First-principles data

At the M11-L level, Fr2WF6 [Fm-3m] shows a density of states within about 0.4 eV of the Fermi energy of 0.935 states/eV per atom.
According to r²SCAN+SOC, a Ti-for-Al substitution (Ti_{Al}) in AlC₂Zr₃ MAX phase (1 of 6 replaced) has a density of states within about 0.4 eV of the Fermi energy of 0.367 states/eV per atom.
At the PBEsol level, a Zn-for-Al substitution (Zn_{Al}) (next to 6 Al, 3 Ta and 3 Ti) in Al₂C₃Ta₂Ti₃ [R3m] (1 of 8 replaced) shows a density of states within about 0.4 eV of the Fermi energy of 0.350 states/eV per atom.
At the MS0 level, 2H-TaSe2 [P63/mmc] (remark: doubtful: a reported test of magnetic order or of stability may not show what is said of it) shows a density of states within about 0.4 eV of the Fermi energy of 0.627 states/eV per atom.
At the rVV10 level, an As-for-Se substitution (As_{Se}) (site 3 of 3) in MoNbSe₃Te [P3̄m1] (1 of 18 replaced) shows a density of states within about 0.4 eV of the Fermi energy of 0.605 states/eV per atom.
According to TASK, AlLi₂Se₄Sr [I222] has a density of states within about 0.4 eV of the Fermi energy of 0.707 states/eV per atom.
According to HSE12s, pentaniobium trisilicide (Nb₅Si₃) [Fmmm] has a density of states within about 0.4 eV of the Fermi energy of 0.325 states/eV per atom.
According to r²SCAN+SOC, a neutral C vacancy (next to 3 Ti and 3 V) in WTi2VC4 [R-3m] (32-atom cell) has a density of states within about 0.4 eV of the Fermi energy of 0.380 states/eV per atom.
According to PBEsol, a neutral Pt vacancy (V_{Pt}) (site 1 of 2) in MnPt₆Rh [I4/mmm] (32-site supercell) has a density of states within about 0.4 eV of the Fermi energy of 1.103 states/eV per atom, a spin polarization P close to the Fermi level of -0.62 %, a total magnetization of the cell of 0.241 μ_B and a highest spin moment of any atom of 3.901 μ_B.
At the PBEsol level, Ag₇Cr [Fm3̄m] shows a density of states within about 0.4 eV of the Fermi energy of 0.306 states/eV per atom, a spin polarization P close to the Fermi level of -9.19 % and a highest spin moment of any atom of 3.915 μ_B.
According to LDA, CoFe₆Ni₂Pd₃ [P4mm] has a density of states within about 0.4 eV of the Fermi energy of 1.010 states/eV per atom, a spin polarization P close to the Fermi level of -58.62 % and a highest spin moment of any atom of 2.835 μ_B.
According to r²SCAN, a S-for-P substitution (S_{P}) in C₂Cr₄GeP [P6̄m2] (1 of 4 replaced) has a density of states within about 0.4 eV of the Fermi energy of 0.600 states/eV per atom, a spin polarization P close to the Fermi level of 38.84 %, a total magnetization of the cell of 34.37 μ_B and a highest spin moment of any atom of 2.248 μ_B.
According to PBEsol, Ag₃Al₂Cu [P3m1] has a density of states within about 0.4 eV of the Fermi energy of 0.298 states/eV per atom.
At the r²SCAN+rVV10 level, neutral O in an interstitial position (Oᵢ) in PdSn₂ [Fm3̄m] (24-site supercell) shows a density of states within about 0.4 eV of the Fermi energy of 0.349 states/eV per atom.
At the r²SCAN level, a neutral Ti vacancy in TiRhCu4 [F-43m] (24-atom cell) shows a density of states within about 0.4 eV of the Fermi energy of 0.608 states/eV per atom.
At the PBEsol level, a neutral Zr vacancy (site 2 of 2) in HfZr3V2N6 [P-1] (24-atom cell) (remark: doubtful: it relaxed to a cell whose proportions differ from the given one's by over 8%) shows a density of states within about 0.4 eV of the Fermi energy of 0.330 states/eV per atom, a spin polarization P close to the Fermi level of 4.89 %, a total magnetization of the cell of 0.595 μ_B and a highest spin moment of any atom of 0.670 μ_B.
At the PBEsol level, Ag₂CuSn [P4/mmm] shows a density of states within about 0.4 eV of the Fermi energy of 0.309 states/eV per atom.
At the vdW-DF3-opt1 level, a neutral W vacancy (next to 4 Ta and 4 W) in Ta2W3 [R-3m] (35-atom cell) shows a density of states within about 0.4 eV of the Fermi energy of 0.582 states/eV per atom.
According to MS-PBEl, CaMg₅Y₄ [P4/mmm] has a density of states within about 0.4 eV of the Fermi energy of 0.934 states/eV per atom.
According to HSEsol, a Cd-for-Cu substitution (Cd_{Cu}) in copper germanium sulfide (Cu₂GeS₃) [Imm2] (1 of 10 replaced) has a density of states within about 0.4 eV of the Fermi energy of 0.089 states/eV per atom.
At the HSE03 level, a Hg-for-Ga substitution (Hg_{Ga}) in Ag₃Ga₂Sc₂ [C2/m] (1 of 8 replaced) shows a density of states within about 0.4 eV of the Fermi energy of 0.486 states/eV per atom.
According to HISS, CTi₃Zn [R3̄m] has a density of states within about 0.4 eV of the Fermi energy of 0.407 states/eV per atom.
According to PBEsol, Al₃CeNi₂ [P6/mmm] has a density of states within about 0.4 eV of the Fermi energy of 1.461 states/eV per atom.
At the mTASK level, a neutral W vacancy (V_{W}) in C₄NbTi₂W [R3̄m] (32-site supercell) shows a density of states within about 0.4 eV of the Fermi energy of 0.246 states/eV per atom.
At the LDA level, a neutral Mg vacancy (14-fold site) in Mg4Ag3Ge [R-3m] (32-atom cell) shows a density of states within about 0.4 eV of the Fermi energy of 0.286 states/eV per atom.
According to r²SCAN+SOC, a Zn-for-Al substitution (Zn_{Al}) (next to 8 Al, 1 Mo, 1 Ti and 2 W) in Al₉MoTiW [Fmm2] (1 of 27 replaced) has a density of states within about 0.4 eV of the Fermi energy of 0.287 states/eV per atom.
At the LDA level, a Rh-for-Co substitution (Rh_{Co}) (site 5 of 5) in Ag₂Co₅Ni₃ [P3m1] (Rh doping level: 20%) shows a density of states within about 0.4 eV of the Fermi energy of 1.902 states/eV per atom, a spin polarization P close to the Fermi level of -16.18 %, a total magnetization of the cell of 3.64 μ_B and a highest spin moment of any atom of 1.878 μ_B.
According to vdW-DF-cx, a neutral Mo vacancy (V_{Mo}) in CuMoTi₆ [I4/mmm] (32-site supercell) has a density of states within about 0.4 eV of the Fermi energy of 1.345 states/eV per atom.
At the r²SCAN+D3(BJ) level, In₃MgSr [F222] shows a density of states within about 0.4 eV of the Fermi energy of 0.247 states/eV per atom.
According to HSE06, Zn at a substitutional site (Zn_{Mn}) in manganese metal (Mn) [Fm3̄m] (1 of 27 replaced) has a density of states within about 0.4 eV of the Fermi energy of 0.629 states/eV per atom.
At the PBEsol level, a Cl-for-Se substitution (Cl_{Se}) (3-fold site) in Sb₅Se₈ [F4̄3m] (1 of 32 replaced) shows a density of states within about 0.4 eV of the Fermi energy of 0.270 states/eV per atom.
According to BEEF-vdW, a Sn-for-Ga substitution (Sn_{Ga}) (next to 12 Fe) in Fe₇Ga₃ [P1̄] (1 of 9 replaced) has a density of states within about 0.4 eV of the Fermi energy of 0.696 states/eV per atom, a spin polarization P close to the Fermi level of -45.04 %, a total magnetization of the cell of 46.52 μ_B and a highest spin moment of any atom of 2.351 μ_B.